Calculated properties

## heavily doped InAs (F-43m) with 3.12% substitution of In by Cd ([Cd] = 5.6×10²⁰ cm⁻³), ordered neutral dopants, r2SCAN+rVV10 lattice parameters of the pristine host, spin-orbit coupling neglected
r2SCAN results
remark: not checked against measurements
shift of the valence band edge on doping (aligned at the host's cores): 0.067 eV
spectral weight kept by the valence band edge: 98 %
share of the valence band edge on Cd: 1.9 %
shift of the conduction band edge on doping (aligned at the host's cores): 0.068 eV
spectral weight kept by the conduction band edge: 99 %
share of the conduction band edge on Cd: 1.1 %

## Sn-substituted Si₃Ge (P-4m2, 4.17% of the Si sublattice, dopant concentration 1.5×10²¹ cm⁻³), ordered alloy, periodic array of neutral dopants, site beside 2 Si and 2 Ge, at the undoped r2SCAN lattice, site symmetry mm2, no spin-orbit coupling
r2SCAN results
remark: not checked against measurements; another form is close in energy, and other methods may prefer it
shift of the valence band edge on doping (aligned at the host's cores): 0.061 eV
spectral weight kept by the valence band edge: 96 %
share of the valence band edge on Sn: 6.9 %
shift of the conduction band edge on doping (aligned at the host's cores): -0.002 eV
spectral weight kept by the conduction band edge: 97 %
share of the conduction band edge on Sn: 2.9 %

## boron-doped Si₃Ge (P-4m2) containing 3.8×10²⁰ cm⁻³ of substitutional B_Ge (3.12% of that sublattice), ordered alloy, periodically repeated neutral dopants, lattice constants fixed at the undoped r2SCAN values, no SOC
HSE06 on r2SCAN geometries results
remark: not checked against measurements
shift of the valence band edge on doping (aligned at the host's cores): 0.055 eV
spectral weight kept by the valence band edge: 99 %
share of the valence band edge on B: 1.0 %
shift of the conduction band edge on doping (aligned at the host's cores): 0.040 eV
spectral weight kept by the conduction band edge: 98 %
share of the conduction band edge on B: 0.4 %

## InAs (F-43m) with 6.25% of the As atoms replaced by Si (1.1×10²¹ cm⁻³), ordered neutral dopants, r2SCAN+rVV10 lattice parameters of the pristine host, spin-orbit coupling neglected
LAK on r2SCAN geometries results
remark: not checked against measurements
shift of the valence band edge on doping (aligned at the host's cores): 0.165 eV
spectral weight kept by the valence band edge: 94 %
share of the valence band edge on Si: 6.7 %
shift of the conduction band edge on doping (aligned at the host's cores): 0.186 eV
spectral weight kept by the conduction band edge: 98 %
share of the conduction band edge on Si: 2.4 %

## β-Ga₂O₃:Al (C2/m, [Al] = 6.3×10²⁰ cm⁻³, on 1.67% of Ga sites), r2SCAN cell dimensions of the dopant-free crystal, periodic neutral dopants on 6-coordinate sites with O ligands, local point group m, spin-orbit effects excluded
TASK on r2SCAN geometries results
remark: not checked against measurements; another form is close in energy, and other methods may prefer it
shift of the valence band edge on doping (aligned at the host's cores): 0.007 eV
spectral weight kept by the valence band edge: 100 %
share of the valence band edge on Al: 0.0 %
shift of the conduction band edge on doping (aligned at the host's cores): 0.017 eV
spectral weight kept by the conduction band edge: 100 %
share of the conduction band edge on Al: 0.3 %

## SiGe (F-43m) with Ga on 1.56% of the Si sites (3.7×10²⁰ cm⁻³), ordered alloy, periodic array of neutral dopants, at the undoped r2SCAN lattice, no spin-orbit coupling
r2SCAN results
remark: not checked against measurements
shift of the valence band edge on doping (aligned at the host's cores): 0.069 eV
spectral weight kept by the valence band edge: 96 %
share of the valence band edge on Ga: 2.4 %
shift of the conduction band edge on doping (aligned at the host's cores): 0.029 eV
spectral weight kept by the conduction band edge: 99 %
share of the conduction band edge on Ga: 0.4 %

## GaN (P63mc) with Te on 2.08% of the N sites (9.2×10²⁰ cm⁻³), periodic array of neutral dopants, at the undoped r2SCAN lattice, no spin-orbit coupling
r2SCAN results
remark: not checked against measurements
shift of the valence band edge on doping (aligned at the host's cores): 0.087 eV
spectral weight kept by the valence band edge: 81 %
share of the valence band edge on Te: 11 %
shift of the conduction band edge on doping (aligned at the host's cores): -0.028 eV
spectral weight kept by the conduction band edge: 94 %
share of the conduction band edge on Te: 0.6 %

## ZnO (space group P6_3mc) doped with 8.8×10²⁰ cm⁻³ of Ge replacing 2.08% of the Zn atoms, regularly spaced neutral dopants, constrained to the pristine r2SCAN cell, no SO coupling
TASK on r2SCAN geometries results
remark: not checked against measurements
shift of the valence band edge on doping (aligned at the host's cores): -0.022 eV
spectral weight kept by the valence band edge: 90 %
share of the valence band edge on Ge: 0.0 %
shift of the conduction band edge on doping (aligned at the host's cores): -0.212 eV
spectral weight kept by the conduction band edge: 96 %
share of the conduction band edge on Ge: 3.3 %

## crystalline InGaZnO₄ (R3m) at a substitutional H doping level of 1.4×10²¹/cm³ (O-site fraction 2.78%), crystal with Ga and Zn in separate layers, periodic array of neutral dopants, site beside 1 Ga and 3 Zn, at the undoped r2SCAN lattice, site symmetry m, no spin-orbit coupling
r2SCAN results
remark: not checked against measurements
shift of the valence band edge on doping (aligned at the host's cores): -0.127 eV
spectral weight kept by the valence band edge: 78 %
share of the valence band edge on H: 0.0 %
shift of the conduction band edge on doping (aligned at the host's cores): 0.182 eV
spectral weight kept by the conduction band edge: 91 %
share of the conduction band edge on H: 2.4 %

## P42/mnm phase of SnO₂ in which titanium substitutes for 3.12% of the tin atoms (8.6×10²⁰ dopants per cm³), regularly spaced neutral dopants, constrained to the pristine r2SCAN cell, no SO coupling
HSE06 on r2SCAN geometries results
remark: not checked against measurements
shift of the valence band edge on doping (aligned at the host's cores): 0.034 eV
spectral weight kept by the valence band edge: 98 %
share of the valence band edge on Ti: 0.0 %
shift of the conduction band edge on doping (aligned at the host's cores): 0.107 eV
spectral weight kept by the conduction band edge: 97 %
share of the conduction band edge on Ti: 0.5 %

## silicon (space group Fd-3m) substitutionally doped with tellurium to 7.7×10²⁰ atoms/cm³ (1.56 atomic percent), regularly spaced neutral dopants, constrained to the pristine r2SCAN cell, no SO coupling
LAK on r2SCAN geometries results
remark: not checked against measurements
shift of the valence band edge on doping (aligned at the host's cores): -0.085 eV
spectral weight kept by the valence band edge: 98 %
share of the valence band edge on Te: 2.7 %
shift of the conduction band edge on doping (aligned at the host's cores): -0.194 eV
spectral weight kept by the conduction band edge: 76 %
share of the conduction band edge on Te: 10 %

## β-Ga2O3 (C2/m) with In on 2.5% of the Ga sites (9.5×10²⁰ cm⁻³), periodic array of neutral dopants, site beside 6 O, at the undoped r2SCAN lattice, no spin-orbit coupling
LAK on r2SCAN geometries results
remark: not checked against measurements
shift of the valence band edge on doping (aligned at the host's cores): -0.008 eV
spectral weight kept by the valence band edge: 99 %
share of the valence band edge on In: 0.3 %
shift of the conduction band edge on doping (aligned at the host's cores): 0.013 eV
spectral weight kept by the conduction band edge: 100 %
share of the conduction band edge on In: 2.2 %

## crystalline InGaZnO₄ (R3m) at a substitutional Nb doping level of 1.4×10²¹/cm³ (In-site fraction 11.1%), Ga and Zn ordered into separate layers, periodic C1h impurity centers in the neutral charge state, lattice vectors from r2SCAN before doping, SOC off
r2SCAN results
remark: not checked against measurements; another form is close in energy, and other methods may prefer it
shift of the valence band edge on doping (aligned at the host's cores): 0.024 eV
spectral weight kept by the valence band edge: 99 %
share of the valence band edge on Nb: 0.1 %
spin splitting of the valence band edge (minority minus majority): 0.001 eV
shift of the conduction band edge on doping (aligned at the host's cores): 0.049 eV
spectral weight kept by the conduction band edge: 93 %

## GaAs (F-43m) with C on 6.25% of the Ga sites (1.4×10²¹ cm⁻³), periodic array of neutral dopants, at the undoped r2SCAN lattice, no spin-orbit coupling
HSE06 on r2SCAN geometries results
remark: not checked against measurements; its carriers are neither clearly free nor bound
shift of the valence band edge on doping (aligned at the host's cores): -0.045 eV
spectral weight kept by the valence band edge: 93 %
share of the valence band edge on C: 1.2 %
spin splitting of the valence band edge (minority minus majority): 0.018 eV

## Tl-substituted Si (Fd-3m, dopant site fraction 3.12%, dopant density 1.5×10²¹ cm⁻³), regularly spaced neutral dopants, constrained to the pristine r2SCAN cell, no SO coupling
r2SCAN results
remark: not checked against measurements
shift of the valence band edge on doping (aligned at the host's cores): 0.356 eV
spectral weight kept by the valence band edge: 77 %
share of the valence band edge on Tl: 12 %
shift of the conduction band edge on doping (aligned at the host's cores): 0.104 eV
spectral weight kept by the conduction band edge: 95 %
share of the conduction band edge on Tl: 4.0 %

## Sb-substituted R3m InGaZnO₄ (Zn-site fraction 6.25%, dopant density 7.7×10²⁰ cm⁻³), Ga and Zn ordered into separate layers, periodic C1h impurity centers in the neutral charge state, lattice vectors from r2SCAN before doping, SOC off
LAK on r2SCAN geometries results
remark: not checked against measurements
shift of the valence band edge on doping (aligned at the host's cores): -0.067 eV
spectral weight kept by the valence band edge: 86 %
share of the valence band edge on Sb: 0.1 %
shift of the conduction band edge on doping (aligned at the host's cores): 0.361 eV
spectral weight kept by the conduction band edge: 64 %
share of the conduction band edge on Sb: 12 %

## 4H-SiC (P63mc) doped with indium to 1.0×10²¹ cm⁻³ (2.08% of the silicon sites), neutral dopants periodically arranged on hexagonal sites (4 C neighbors, symmetry 3m), undoped lattice constants from r2SCAN, SOC omitted
r2SCAN results
remark: not checked against measurements; another form is close in energy, and other methods may prefer it
shift of the valence band edge on doping (aligned at the host's cores): 0.117 eV
spectral weight kept by the valence band edge: 77 %
share of the valence band edge on In: 5.6 %
shift of the conduction band edge on doping (aligned at the host's cores): 0.080 eV
spectral weight kept by the conduction band edge: 97 %
share of the conduction band edge on In: 1.1 %

## heavily doped SiGe (F-43m) with 3.7% substitution of Ge by B ([B] = 8.7×10²⁰ cm⁻³), ordered alloy, periodically repeated neutral dopants, lattice constants fixed at the undoped r2SCAN values, no SOC
r2SCAN results
remark: not checked against measurements
shift of the valence band edge on doping (aligned at the host's cores): 0.066 eV
spectral weight kept by the valence band edge: 99 %
share of the valence band edge on B: 1.8 %
shift of the conduction band edge on doping (aligned at the host's cores): 0.041 eV
spectral weight kept by the conduction band edge: 98 %
share of the conduction band edge on B: 0.6 %

## 3C-SiC crystal (F-43m) with 3.0×10²¹ arsenic atoms per cubic centimeter incorporated on 6.25% of its carbon sites, regularly spaced neutral dopants, constrained to the pristine r2SCAN cell, no SO coupling
HSE06 on r2SCAN geometries results
remark: not checked against measurements
shift of the valence band edge on doping (aligned at the host's cores): 0.150 eV
spectral weight kept by the valence band edge: 83 %
share of the valence band edge on As: 14 %
shift of the conduction band edge on doping (aligned at the host's cores): -0.283 eV
spectral weight kept by the conduction band edge: 98 %
share of the conduction band edge on As: 4.2 %

## GaAs (F-43m) with 6.25% of the As atoms replaced by C (1.4×10²¹ cm⁻³), regularly spaced neutral dopants, constrained to the pristine r2SCAN cell, no SO coupling
LAK on r2SCAN geometries results
remark: not checked against measurements
shift of the valence band edge on doping (aligned at the host's cores): 0.064 eV
spectral weight kept by the valence band edge: 96 %
share of the valence band edge on C: 3.6 %
shift of the conduction band edge on doping (aligned at the host's cores): -0.214 eV
spectral weight kept by the conduction band edge: 91 %
share of the conduction band edge on C: 4.7 %

## P42/mnm phase of SnO₂ in which antimony substitutes for 3.12% of the tin atoms (8.6×10²⁰ dopants per cm³), regularly spaced neutral dopants, constrained to the pristine r2SCAN cell, no SO coupling
TASK on r2SCAN geometries results
remark: not checked against measurements
shift of the valence band edge on doping (aligned at the host's cores): -0.035 eV
spectral weight kept by the valence band edge: 98 %
share of the valence band edge on Sb: 0.0 %
shift of the conduction band edge on doping (aligned at the host's cores): -0.175 eV
spectral weight kept by the conduction band edge: 97 %
share of the conduction band edge on Sb: 5.1 %

## crystalline InGaZnO₄ (R3m) at a substitutional Ta doping level of 3.1×10²¹/cm³ (Ga-site fraction 25%), periodically doped crystal, Ga and Zn segregated by layer, neutral dopants, cell held at the pristine r2SCAN size and shape, no spin-orbit interaction
LAK on r2SCAN geometries results
remark: not checked against measurements; dopant states pin the Fermi level, so the carrier count is an estimate
shift of the valence band edge on doping (aligned at the host's cores): -0.198 eV
spectral weight kept by the valence band edge: 93 %
share of the valence band edge on Ta: 0.8 %
spin splitting of the valence band edge (minority minus majority): 0.017 eV
shift of the conduction band edge on doping (aligned at the host's cores): 0.021 eV
spectral weight kept by the conduction band edge: 96 %

## Mg-substituted R3m InGaZnO₄ (Zn-site fraction 6.25%, dopant density 7.7×10²⁰ cm⁻³), periodically doped crystal, Ga and Zn segregated by layer, neutral dopants, cell held at the pristine r2SCAN size and shape, no spin-orbit interaction
TASK on r2SCAN geometries results
remark: not checked against measurements
shift of the valence band edge on doping (aligned at the host's cores): -0.038 eV
spectral weight kept by the valence band edge: 95 %
share of the valence band edge on Mg: 0.1 %
shift of the conduction band edge on doping (aligned at the host's cores): 0.022 eV
spectral weight kept by the conduction band edge: 100 %
share of the conduction band edge on Mg: 0.2 %

## germanium (space group Fd-3m) substitutionally doped with indium to 6.8×10²⁰ atoms/cm³ (1.56 atomic percent), periodic dopants in the neutral charge state, undoped r2SCAN lattice vectors, spin-orbit effects omitted, bottom of the conduction band taken at L
LAK on r2SCAN geometries results
remark: not checked against measurements
shift of the valence band edge on doping (aligned at the host's cores): 0.139 eV
spectral weight kept by the valence band edge: 93 %
share of the valence band edge on In: 4.0 %
shift of the conduction band edge on doping (aligned at the host's cores): 0.054 eV
spectral weight kept by the conduction band edge: 94 %
share of the conduction band edge on In: 0.4 %